DFT results

crystal & system & method & remark & result \\
\hline
gas-phase adduct of PtCl₂(CO)₂ with CH₃SH preceding protonolysis to Pt(CH₃S)Cl(CO)₂ and HCl & 2S+1 = 1 & ωB97X-D3(BJ) & - & hydrogen–chlorine distance for the bond that the reaction forms 3.33 Å; Mayer bond order of the H–Cl bond formed in the reaction 0.00 \\
reactant complex of the gas-phase protolysis MoCp2Cl2 + HCOOH → Mo(HCOO)Cp2Cl + HCl & singlet spin state & ωB97X-D3(BJ) & - & hydrogen–chlorine distance for the bond that the reaction forms 2.08 Å; Mayer bond order of the H–Cl bond formed in the reaction 0.18 \\
TS of the protolysis BCl$_2$F(g) + HF(g) → BClF$_2$(g) + HCl(g) & on the singlet potential energy surface & ωB97X-D3(BJ) & - & H-Cl distance (forming bond) 1.57 Å; forming-bond H-Cl Mayer BO 0.48 \\
product complex (PC) for RuCl₂(CO)₃ + HI → RuClI(CO)₃ + HCl (protolysis, gas phase) & 2S+1 = 1 & ωB97X-D3(BJ) & - & hydrogen–chlorine distance for the bond that the reaction forms 1.34 Å; Mayer bond order of the H–Cl bond formed in the reaction 0.81 \\
the transition state of the gas-phase protolysis MoCp2Cl2 + HI → MoCp2ClI + HCl & singlet path & ωB97X-D3(BJ) & spin-contaminated & H-Cl distance (forming bond) 1.33 Å; forming-bond H-Cl Mayer BO 0.83 \\
RC for the gas-phase protolysis CoCl$_2$ + CH$_3$CH(CH$_3$)OH → Co(CH$_3$CH(CH$_3$)O)Cl + HCl & quartet state & ωB97X-D3(BJ) & - & hydrogen–chlorine distance for the bond that the reaction forms 2.91 Å; Mayer bond order of the H–Cl bond formed in the reaction 0.03 \\
gas-phase reaction WHCl$_4$ + H$_2$ → WH$_2$Cl$_3$ + HCl & - & ωB97X-D3(BJ) & - & r_H–Cl (new bond in product 2) 1.28 Å; Mayer bond order of the new H-Cl bond in the second product 0.99 \\
TS of the protolysis MoCl$_2$F$_2$(g) + HF(g) → MoClF$_3$(g) + HCl(g) & triplet pathway & ωB97X-D3(BJ) & - & H-Cl distance (forming bond) 1.87 Å; forming-bond H-Cl Mayer BO 0.23 \\
TS of the protolysis VCl$_4$(g) + H$_2$O$_2$(g) → V(OOH)Cl$_3$(g) + HCl(g) & S = 1/2 pathway & ωB97X-D3(BJ) & - & H-Cl distance (forming bond) 1.51 Å; forming-bond H-Cl Mayer BO 0.56 \\
the transition state of the gas-phase protolysis SnHCl + H2 → SnH2 + HCl & singlet path & ωB97X-D3(BJ) & - & H-Cl distance (forming bond) 1.45 Å; forming-bond H-Cl Mayer BO 0.59 \\